r2SCAN+rVV10 run on SrCuSbOS₂ (space group #11) finished: ρ_calc = 5.17 g cm⁻³, E_compound − E_competing phases = -14 meV/atom, E_coh = 4.37 eV per atom
DFT (r2SCAN) run on KSbSe₂ (space group #166) finished: ρ_calc = 4.51 g cm⁻³, E_compound − E_competing phases = 44 meV/atom, E_coh = 2.89 eV per atom
DFT (r2SCAN) run on alpha-MgSO₄ finished: ρ_calc = 3.02 g cm⁻³, E_compound − E_competing phases = -79 meV/atom, E_coh = 4.79 eV per atom [experiment: density = 2.93 g/cm³; MgSO4 (phase not stated): cohesive energy = 2708.1 kJ/mol (298.15 K, atomisation enthalpy at 298 K)]
DFT (r2SCAN) run on K₃Sb₂I₇Br₂ (space group #5) finished: ρ_calc = 3.85 g cm⁻³, E_compound − E_competing phases = 73 meV/atom, E_coh = 2.33 eV per atom
DFT (r2SCAN) run on ordered Ga₀.₅Al₁.₅O₃ (space group #33) finished: ρ_calc = 4.45 g cm⁻³, E_compound − E_competing phases = 19 meV/atom, E_coh = 6.05 eV per atom
r2SCAN+rVV10 run on HgBN (space group #28) finished: ρ_calc = 7.61 g cm⁻³, E_coh = 4.83 eV per atom, total density of states (TDOS) at EF = 0.058 per eV per atom
DFT (r2SCAN) run on LaNiH₃ (space group #63) finished: ρ_calc = 5.96 g cm⁻³, E_compound − E_competing phases = 55 meV/atom, E_coh = 3.62 eV per atom, total density of states (TDOS) at EF = 0.15 per eV per atom
DFT (r2SCAN) run on Rb₃TeO₃F₃ (space group #146) finished: ρ_calc = 4.26 g cm⁻³, E_compound − E_competing phases = -9 meV/atom, E_coh = 3.70 eV per atom
rev-vdW-DF2 run on Na2PtBr4 (space group P4/mmm) finished: ρ_calc = 4.74 g cm⁻³, E_compound − E_competing phases = 78 meV/atom
r2SCAN+rVV10 run on InSCl (space group Pmmn) finished: ρ_calc = 4.23 g cm⁻³, E_compound − E_competing phases = 15 meV/atom, E_coh = 3.41 eV per atom
DFT (r2SCAN) run on K₃LuSi₂O₇ (space group #194) finished: ρ_calc = 3.86 g cm⁻³, E_compound − E_competing phases = -59 meV/atom, E_coh = 5.71 eV per atom
r2SCAN+rVV10 run on ordered Sr₀.₅Ca₀.₅Ga₃ (space group #25) finished: ρ_calc = 5.31 g cm⁻³, E_compound − E_competing phases = 19 meV/atom, E_coh = 3.31 eV per atom, total density of states (TDOS) at EF = 0.29 per eV per atom
r2SCAN+rVV10 run on KAc₅Te₆S₆ (space group #25) finished: ρ_calc = 6.71 g cm⁻³, E_compound − E_competing phases = 1 meV/atom, E_coh = 4.82 eV per atom, total density of states (TDOS) at EF = 0.15 per eV per atom
DFT (r2SCAN) run on OsCu₂Be₃ (space group #123) finished: ρ_calc = 9.44 g cm⁻³, E_coh = 4.64 eV per atom, total density of states (TDOS) at EF = 0.32 per eV per atom
r2SCAN+rVV10 run on MgAl₂Te₄ (space group #166) finished: ρ_calc = 4.51 g cm⁻³, E_coh = 3.42 eV per atom
DFT (r2SCAN) run on LaScS3 (space group Pnma) finished: ρ_calc = 4.07 g cm⁻³, E_compound − E_competing phases = -25 meV/atom, E_coh = 5.76 eV per atom
DFT (r2SCAN) run on HfTaNb₄ (space group #123), no spin finished: ρ_calc = 10.84 g cm⁻³, total density of states (TDOS) at EF = 1.548 per eV per atom
DFT (r2SCAN) run on ThBeSi₃ (space group #107) finished: ρ_calc = 6.47 g cm⁻³, E_compound − E_competing phases = 244 meV/atom, E_coh = 4.92 eV per atom, total density of states (TDOS) at EF = 0.59 per eV per atom
DFT (r2SCAN) run on HfMnAs (space group #62) finished: ρ_calc = 10.71 g cm⁻³, E_coh = 4.92 eV per atom, total density of states (TDOS) at EF = 0.56 per eV per atom
DFT (r2SCAN) run on Cs₄MgBr₆ (space group #128) finished: ρ_calc = 3.70 g cm⁻³, E_compound − E_competing phases = 35 meV/atom, E_coh = 3.07 eV per atom
r2SCAN+rVV10 run on Sn₃O₄ (space group #12) finished: ρ_calc = 6.17 g cm⁻³, E_compound − E_competing phases = 83 meV/atom, E_coh = 4.70 eV per atom
DFT (r2SCAN) run on Li2UCl6 (space group P-31m) finished: ρ_calc = 3.62 g cm⁻³, E_compound − E_competing phases = 12 meV/atom, E_coh = 3.93 eV per atom
r2SCAN+rVV10 run on Ho₂CuSb₄ (space group #12) finished: ρ_calc = 8.59 g cm⁻³, E_compound − E_competing phases = 23 meV/atom, total density of states (TDOS) at EF = 0.25 per eV per atom
DFT (r2SCAN) run on Na₂TmTl₅ (space group #123) finished: ρ_calc = 9.34 g cm⁻³, E_compound − E_competing phases = 44 meV/atom, total density of states (TDOS) at EF = 0.44 per eV per atom
DFT (r2SCAN) run on RaRu₂P₂ (space group #139) finished: ρ_calc = 7.87 g cm⁻³, E_compound − E_competing phases = -236 meV/atom, E_coh = 5.18 eV per atom, total density of states (TDOS) at EF = 0.33 per eV per atom
DFT (r2SCAN) run on Li₁₂In₄AsP₇ (space group #5) finished: ρ_calc = 3.16 g cm⁻³, E_compound − E_competing phases = 0 meV/atom
DFT (r2SCAN) run on Yb₂InSn₂ (space group #100) finished: ρ_calc = 8.46 g cm⁻³, E_coh = 3.21 eV per atom, total density of states (TDOS) at EF = 0.759 per eV per atom
DFT (LDA) run on CaAu2Ge2 (space group P4/nmm) finished: ρ_calc = 9.80 g cm⁻³, total density of states (TDOS) at EF = 0.34 per eV per atom [experiment: CaAu2Ge2 (ThCr2Si2 type, I4/mmm): density = 9.58 g/cm³ (X-ray density, X-ray diffraction)]
DFT (r2SCAN) run on BaOsPF (space group P4/nmm) finished: ρ_calc = 7.99 g cm⁻³, E_compound − E_competing phases = 0 meV/atom, E_coh = 5.68 eV per atom, total density of states (TDOS) at EF = 0.16 per eV per atom
DFT (r2SCAN) run on MgBe2As2 (space group P-3m1) finished: ρ_calc = 4.02 g cm⁻³, E_compound − E_competing phases = -64 meV/atom, E_coh = 3.45 eV per atom
r2SCAN+rVV10 run on CsPt₂Bi₂ (space group #139) finished: ρ_calc = 10.31 g cm⁻³, E_compound − E_competing phases = 88 meV/atom, E_coh = 3.90 eV per atom, total density of states (TDOS) at EF = 0.49 per eV per atom
DFT (r2SCAN) run on Ag2WS4 (space group I-4) finished: ρ_calc = 5.28 g cm⁻³, E_compound − E_competing phases = 71 meV/atom, E_coh = 4.02 eV per atom